DFT results

We ran a collision-limit estimate on PBE0-D3(BJ) on the gas-phase reaction InH2(NHtBu) → InH2 + NHtBu (remark: not checked against measurements) and found that its upper limit of log10 k∞ (k∞ in s⁻¹) at 200 °C is -12.5, its upper limit of log10 k∞ (k∞ in s⁻¹) at 300 °C is -7.0 and its upper limit of log10 k∞ (k∞ in s⁻¹) at 400 °C is -3.2. We ran a collision-limit estimate on PBE0-D3(BJ) on the gas-phase reaction Ca(OMe)2 → Ca(OMe) + OMe (remark: not checked against measurements) and found that its upper limit of log10 k∞ (k∞ in s⁻¹) at 200 °C is -23.6, its upper limit of log10 k∞ (k∞ in s⁻¹) at 300 °C is -16.4 and its upper limit of log10 k∞ (k∞ in s⁻¹) at 400 °C is -11.3.